Simulation summary

Compound & Space group & System & Functional & Result \\
\hline
AuSTl & C2/m & temperature: 300 & Boltzmann equation in the hybrid HSE06 & average frequency-normalised phonon broadening at 300 K at the HSE06 level 14.1 % \\
AgCuMg2Sb2 & I-4c2 & temperature: 300 & Boltzmann equation in the hybrid HSE06 & average frequency-normalised phonon broadening at 300 K at the HSE06 level 4.2 %; HSE06 coherence fraction κC/(κP + κC) at 300 K 26 % \\
molybdenum dioxide & Fm-3m & temperature: 300 & Boltzmann equation in the hybrid HSE06 & average frequency-normalised phonon broadening at 300 K at the HSE06 level 1.3 %; wave-like tunneling fraction of κL at 300 K from the Boltzmann transport equation with HSE06 1.19 % \\